[r²SCAN] zinc blende Sn0.5Ge0.5 (210): surface energy per unit area = 0.87 J/m2
[r²SCAN] RhNbO4 (C2/m, no. 12): incompressibility = 185 GPa
[r²SCAN] Sc3TiNi4 (P4/mmm, no. 123): color coordinate difference a* − b* = 9.4
[r²SCAN] MnFeCo2 (Fm-3m), (110) surface: surface energy per unit area = 2.58 J/m2
[HSE06+D3] ordered CuIn0.5Al0.5Te2 (I-4, no. 82): theoretical Eg = 1.75 eV
[r²SCAN] Mg2InN (P63/mmc, no. 194): shear modulus = 23 GPa, Young modulus = 61 GPa
[r²SCAN] BaMg5Sn2 (Immm, no. 71): ΔEf = -0.34 eV per atom
[r²SCAN] Sr2RhO4 (I41/acd, no. 142): shear modulus = 58 GPa, Young modulus = 153 GPa